a-SiO2 slab with 4.1 surface OH per nm², reaction [C4H7O2]* + Hf(NMe2)4 → NMe2* + [C4H7O2]Hf(NMe2)3 (Hf(NMe2)4 = tetrakis(dimethylamido)hafnium) at a full inhibitor layer of butanoic acid (bound by nPrCOOH + OH* → C4H7O2* + H2O; 3.4 per nm²), 1.45 nm² cell | HSE06-D3(BJ)//r2SCAN+rVV10 (remark: not checked against measurements; an unconfirmed saddle; one patch of a glass that a learned potential made; the slab has a lower form) | energy of the transition state with respect to the separated reactants 0.78 eV | transition-state energy relative to the adsorbed state 1.62 eV
a-Al2O3 slab with 7.2 surface OH per nm², reaction O-H* + MoCl5 → O-MoCl4* + HCl at a full inhibitor layer of pivalic acid (bound by tBuCOOH + OH* → C5H9O2* + H2O; 3.6 per nm²), 1.11 nm² cell | optB88-vdW//r2SCAN+rVV10 (remark: not checked against measurements; from a constrained structure, not a true saddle; one patch of a glass that a learned potential made; the slab has a lower form) | energy of the transition state with respect to the separated reactants 4.02 eV | transition-state energy relative to the adsorbed state 4.58 eV | inhibitor-induced shift in transition-state energy (inhibited minus uninhibited surface, each at its best site) 5.25 eV
clean Ru(0001), reaction Hf(OtBu)4 → Hf(OtBu)3* + OtBu* (Hf(OtBu)4 = tetrakis(tert-butoxo)hafnium) at a full inhibitor layer of ethanol (bound by EtOH → C2H5O* + ½ H2; 5.7 per nm²), 1.57 nm² cell | r2SCAN+rVV10 (remark: not checked against measurements; from a constrained structure, not a true saddle; the inhibitors move aside, over an unknown barrier) | energy of the transition state with respect to the separated reactants 2.72 eV | transition-state energy relative to the adsorbed state 3.59 eV | inhibitor-induced shift in transition-state energy (inhibited minus uninhibited surface, each at its best site) 5.16 eV
clean W(110), reaction HfCp(OMe)3 → C8H13HfO3* + H* (by C-H scission; HfCp(OMe)3 = (cyclopentadienyl)trimethoxohafnium) at a full inhibitor layer of acetic acid (bound by AcOH → C2H3O2* + ½ H2; 7.4 per nm²), 1.48 nm² cell | optB88-vdW//r2SCAN+rVV10 (remark: not checked against measurements; the inhibitors move aside, over an unknown barrier) | energy of the transition state with respect to the separated reactants 2.31 eV | transition-state energy relative to the adsorbed state 3.01 eV | inhibitor-induced shift in transition-state energy (inhibited minus uninhibited surface, each at its best site) 4.74 eV | reaction energy before product desorption, relative to the separated reactants 1.86 eV